BiSbSr [Cmcm, No. 63]; r2SCAN+rVV10; width of hyperbolic range: 0.70 eV; mean interband ε2 from 800 to 2500 nm: 26
AgCu8Sc3 [P3m1, No. 156]; r²SCAN; width of hyperbolic range: 0.00 eV; mean interband ε2 from 800 to 2500 nm: 47
CaGa5Rh2 [Immm, No. 71]; r²SCAN; width of hyperbolic range: 0.00 eV; mean interband ε2 from 800 to 2500 nm: 37
Ga2La8Si [C2/m, No. 12]; r²SCAN; width of hyperbolic range: 0.00 eV; mean interband ε2 from 800 to 2500 nm: 49
Au6GaSn2 [C2/m, No. 12]; r²SCAN; width of hyperbolic range: 0.00 eV; mean interband ε2 from 800 to 2500 nm: 48
Ca8Mg2Pd [C2/m]; r²SCAN; width of hyperbolic range: 0.00 eV; mean interband ε2 from 800 to 2500 nm: 28
Sr3Rh2Ga4 [C2/m]; r²SCAN; width of hyperbolic range: 0.00 eV; mean interband ε2 from 800 to 2500 nm: 33
hcp Mg [P63/mmc]; r²SCAN; width of hyperbolic range: 0.00 eV; mean interband ε2 from 800 to 2500 nm: 72
Al4Au3PtY2 [P-4m2, No. 115]; r²SCAN; width of hyperbolic range: 0.00 eV; mean interband ε2 from 800 to 2500 nm: 32
MnNbRhTi [P4mm, No. 99]; r²SCAN; width of hyperbolic range: 0.00 eV; mean interband ε2 from 800 to 2500 nm: 48
PdRhTe4 [P2/m]; r2SCAN+rVV10; width of hyperbolic range: 0.00 eV; mean interband ε2 from 800 to 2500 nm: 38
Ge2PtZr6 [P-62m, No. 189]; r²SCAN; width of hyperbolic range: 0.00 eV; mean interband ε2 from 800 to 2500 nm: 37